Calculated properties

InGaZnO₄ (amorphous), O atom (bonded to 1 In, 1 Ga and 2 Zn; 3.89 Å from the defect) at interstitial H (charge +1; as a hydroxyl; nearest metals Zn at 2.4 Å, In at 2.7 Å, In at 2.9 Å, Zn at 2.9 Å and In at 2.9 Å) / DFT-r2SCAN (remark: such values missed their lab check; a learned potential made the glass; includes a lasting rearrangement of the glass) / quadrupole coupling C_Q of ¹⁷O: -2.75 MHz / field-gradient asymmetry η: 0.15